Computed values

With SCAN, we obtain for a neutral Si-on-Mg antisite in MgRh2Si (space group Fm-3m) (32-atom cell, from the pure elements) (remark: doubtful: it includes the strain energy of another functional's geometry) a formation energy of 0.8 eV.

Calculations on a neutral Au-site vacancy (V_{Au}) in AuRhNb6 (space group No. 200) (32-atom cell, chemical potentials of the pure elements) with DFT (PBEsol) yield a formation energy of 3.7 eV.

Calculations on the neutral Ca self-interstitial (Ca_{i}) in TiCa2O4 (space group No. 70) (28-atom cell, chemical potentials of the pure elements) with vdW-DF-cx (remark: doubtful: it includes the strain energy of another functional's geometry) yield a formation energy of 2.6 eV.

With DFT (PBEsol), we obtain for neutral antisite Hg on the Cd sublattice (Hg_{Cd}) (next to 3 Se and 1 Te) in HgCd2SeTe2 (space group No. 156) (36-atom cell, chemical potentials of the pure elements) a formation energy of 0.6 eV.

With DFT (r2SCAN), we obtain for a neutral Ta-site vacancy (V_{Ta}) in Co2TaTi (space group No. 123) (32-atom cell, chemical potentials of the pure elements) a formation energy of 3.0 eV.

Calculations on a neutral interstitial H atom (H_{i}) in Sr3Bi2 (tristrontium dibismuthide) (space group No. 167) (30-atom host supercell, Bi-rich regime) with r2SCAN+rVV10 (remark: doubtful: it includes the strain energy of another functional's geometry) yield a formation energy of 0.8 eV.

Calculations on a neutral Pb vacancy in PbN2S2 (space group P212121) (40-atom cell, from the pure elements) with DFT (r2SCAN) (remark: doubtful: it includes the strain energy of another functional's geometry) yield a formation energy of 3.0 eV.

Calculations on a neutral Cr-site vacancy (V_{Cr}) in AlCr4Te8 (space group No. 216) (26-atom cell, chemical potentials of the pure elements) with SCAN+rVV10 (remark: doubtful: it includes the strain energy of another functional's geometry) yield a formation energy of 2.5 eV.